First-principles data

Crystal; Space group; Theory; Result
rhombohedral Ga₂BaSb₂O₇; No. 155; r²SCAN+rVV10; magnetic moment per atom 0.00 μB per atom
La3IrSn; Pnma; r²SCAN, from the optical spectrum; Drude plasma frequency 1.60 eV